Calculated properties

At the DD-PBE0 level, H interstitial in an amorphous In-Ge mixed oxide (In:Ge = 5:1 by moles of metal) (realization no. 6 of the 155-atom cell, electron chemical potential at the CBM, atomic reference ½H<sub>2</sub>) (remark: a learned potential made the glass; the activation energy is too high, to judge by measurements on In-Ga-Zn oxides) shows a formation plus migration energy for long-range diffusion, from the lowest-energy site, charge state +1 of 0.13 eV.
At the DD-PBE0 level, H interstitial in an amorphous In-Zn mixed oxide (In:Zn = 2:1 by moles of metal) (realization no. 6 of the 168-atom cell, electron chemical potential at the CBM, atomic reference ½H<sub>2</sub>) (remark: a learned potential made the glass; the activation energy is too high, to judge by measurements; corrected for the glass's own relaxation) shows a formation plus migration energy for long-range diffusion, from the lowest-energy site, charge state +1 of 0.01 eV.
At the HSE06 (relaxed in HSE06) level, interstitial H in amorphous In-Ga-Zn oxide (In:Ga:Zn = 3:2:1) (174-atom sample no. 1, Fermi level at the conduction band minimum, against ½H2) (remark: a learned potential made the glass; the activation energy is too high, to judge by measurements) shows a formation plus migration energy for long-range diffusion, from the lowest-energy site, charge state +1 of 0.15 eV.
According to HISS, H interstitial in an amorphous Sn-Zn mixed oxide (Sn:Zn = 1:1 by moles of metal) (realization no. 6 of the 155-atom cell, electron chemical potential at the CBM, atomic reference ½H<sub>2</sub>) (remark: a learned potential made the glass; the activation energy is too high, to judge by measurements on In-Ga-Zn oxides) has a formation plus migration energy for long-range diffusion, from the lowest-energy site, charge state +1 of 0.41 eV.
According to HSE06 (relaxed in HSE06), interstitial H in amorphous In-Sn-Zn oxide (In:Sn:Zn = 4:1:1) (150-atom sample no. 6, Fermi level at the conduction band minimum, against ½H2) (remark: a learned potential made the glass; the activation energy is too high, to judge by measurements on In-Ga-Zn oxides) has a formation plus migration energy for long-range diffusion, from the lowest-energy site, charge state +1 of -0.02 eV.
According to DFT-HSE06, interstitial H in amorphous In2O3 (in cells of 150 atoms) (150-atom sample no. 5, Fermi level at the conduction band minimum, against ½H2) (remark: a learned potential made the glass; the activation energy is too high, to judge by measurements on In-Ga-Zn oxides) has a formation plus migration energy for long-range diffusion, from the lowest-energy site, charge state +1 of -0.28 eV.
According to HISS, hydrogen interstitial defect in amorphous In-Al-Zn oxide of metal composition In:Al:Zn = 3:1:2 (realization no. 3 of the 154-atom cell, electron chemical potential at the CBM, atomic reference ½H<sub>2</sub>) (remark: a learned potential made the glass; the activation energy is too high, to judge by measurements on In-Ga-Zn oxides) has a formation plus migration energy for long-range diffusion, from the lowest-energy site, charge state +1 of 0.68 eV.
According to DD-PBE0, H interstitial in an amorphous Sn-Zn mixed oxide (Sn:Zn = 1:2 by moles of metal) (realization no. 1 of the 154-atom cell, electron chemical potential at the CBM, atomic reference ½H<sub>2</sub>) (remark: a learned potential made the glass; the activation energy is too high, to judge by measurements on In-Ga-Zn oxides) has a formation plus migration energy for long-range diffusion, from the lowest-energy site, charge state +1 of 0.50 eV.
At the DFT-HSE06 level, hydrogen interstitial defect in amorphous In-Ga-Zn oxide of metal composition In:Ga:Zn = 3:1:1 (realization no. 8 of the 168-atom cell, electron chemical potential at the CBM, atomic reference ½H<sub>2</sub>) (remark: a learned potential made the glass; the activation energy is too high, to judge by measurements) shows a formation plus migration energy for long-range diffusion, from the lowest-energy site, charge state +1 of -0.07 eV.
At the DFT-HSE06 level, hydrogen interstitial defect in amorphous In-Sn-Zn oxide of metal composition In:Sn:Zn = 1:1:1 (realization no. 6 of the 150-atom cell, electron chemical potential at the CBM, atomic reference ½H<sub>2</sub>) (remark: a learned potential made the glass; the activation energy is too high, to judge by measurements on In-Ga-Zn oxides) shows a formation plus migration energy for long-range diffusion, from the lowest-energy site, charge state +1 of 0.05 eV.
At the DFT-HSE06 level, H interstitial defect in amorphous SnO<sub>2</sub> (realization no. 4 of the 156-atom cell, electron chemical potential at the CBM, atomic reference ½H<sub>2</sub>) (remark: a learned potential made the glass; the activation energy is too high, to judge by measurements on In-Ga-Zn oxides) shows a formation plus migration energy for long-range diffusion, from the lowest-energy site, charge state +1 of -0.79 eV.
At the DFT-HSE06 level, hydrogen interstitial defect in amorphous In-Si-Zn oxide of metal composition In:Si:Zn = 3:1:2 (realization no. 6 of the 145-atom cell, electron chemical potential at the CBM, atomic reference ½H<sub>2</sub>) (remark: a learned potential made the glass; the activation energy is too high, to judge by measurements on In-Ga-Zn oxides) shows a formation plus migration energy for long-range diffusion, from the lowest-energy site, charge state +1 of 0.29 eV.
At the HISS level, hydrogen interstitial defect in amorphous In-Ga-Mg oxide of metal composition In:Ga:Mg = 1:1:1 (sample average, E<sub>F</sub> set to the CBM, μ = ½E(H<sub>2</sub>)) (remark: a learned potential made the glass; the activation energy is too high, to judge by measurements on In-Ga-Zn oxides) shows a formation plus migration energy for long-range diffusion, from the lowest-energy site, charge state +1 of 1.04 eV.